Within r²SCAN, the (10-10) surface of Tb(SH)3 [P63/m] is found to have an E$_{surf}$ of 0.10 J/m^2.
Within r²SCAN, a (10-10) slab of WSi$_{2}$P$_{2}$ [P6$_{3}$/mmc, #194] is found to have an E$_{surf}$ of 1.25 J/m^2.
The (110) surface of Cs2Ti2O5 [C2/m] was studied in r²SCAN, where its E$_{surf}$ equals 0.42 J/m^2.
Within r²SCAN+rVV10, the (100) surface of Ra3SnSi3Se [Cc] is found to have an E$_{surf}$ of 0.52 J/m^2.
The (211) surface of KTl3Cl4 [Im-3m] was studied in r²SCAN+rVV10, where its E$_{surf}$ equals 0.31 J/m^2.
Within r²SCAN+rVV10, a (021) slab of In$_{2}$GeTe$_{6}$ [C2/c, #15] is found to have an E$_{surf}$ of 0.24 J/m^2.
The (10-11) surface of YNi4B [P6/mmm] (no spin) was studied in r²SCAN, where its E$_{surf}$ equals 2.16 J/m^2.
A (100) slab of LuY$_{4}$Co$_{4}$Al$_{3}$ [Pm, #6] was studied in r²SCAN, where its E$_{surf}$ equals 1.41 J/m^2.
Within r²SCAN, a (120) slab of Zr$_{6}$ON$_{2}$ [Pnnm, #58] is found to have an E$_{surf}$ of 1.82 J/m^2.
Within r²SCAN+rVV10, the (001) surface of BaSb2Te4 [Cmcm] (remark: perhaps lowered by a distortion) is found to have an E$_{surf}$ of 0.36 J/m^2.
Within r²SCAN, a (118) slab of Cd$_{5}$OS$_{4}$ [I-4m2, #119] is found to have an E$_{surf}$ of 0.60 J/m^2.
A (001) slab of monoclinic barium carbonate was studied in r²SCAN, where its E$_{surf}$ equals 0.30 J/m^2.
A (111) slab of Dy$_{2}$Hf$_{2}$O$_{7}$ pyrochlore was studied in r²SCAN (remark: may be polar), where its E$_{surf}$ equals 1.61 J/m^2.
Within r²SCAN, a (1-12) slab of Y$_{3}$BiO$_{7}$ [P-1, #2] is found to have an E$_{surf}$ of 0.93 J/m^2.
A (10-17) slab of NiAl$_{2}$GeO$_{6}$ [R3, #146] was studied in r²SCAN+U (remark: may be polar), where its E$_{surf}$ equals 1.73 J/m^2.
Within r²SCAN, a (10-10) slab of Pt$_{8}$GeB$_{3}$ [P-3m1, #164] is found to have an E$_{surf}$ of 0.90 J/m^2.
The (0001) surface of KSrCaNF2 [P3m1] was studied in r²SCAN (remark: may be polar), where its E$_{surf}$ equals 0.61 J/m^2.
The (02-21) surface of Na2Ag3MgTe4 [P-3m1] was studied in r²SCAN, where its E$_{surf}$ equals 0.24 J/m^2.
Within r²SCAN+U+rVV10, the (0001) surface of TlNi2GeO3(AsO4) [R-3] is found to have an E$_{surf}$ of 0.15 J/m^2.
Within r²SCAN, the (0001) surface of Ta7Rh24Pt9 [P-6m2] is found to have an E$_{surf}$ of 1.55 J/m^2.
Within r²SCAN, a (01-11) slab of KNa$_{11}$Rh$_{6}$F$_{36}$ [P3, #143] is found to have an E$_{surf}$ of 0.33 J/m^2.
The (001) surface of BaHfZrOs3PtAl2 [Pmmn] was studied in GGA-PBEsol, where its E$_{surf}$ equals 0.22 J/m^2.
Within r²SCAN, a (001) slab of LuAP (LuAP) is found to have an E$_{surf}$ of 1.88 J/m^2.
A (001) slab of Mg$_{8}$Zn$_{8}$Sn$_{7}$Ge$_{9}$AsN$_{31}$ [P1, #1] was studied in r²SCAN, where its E$_{surf}$ equals 1.60 J/m^2.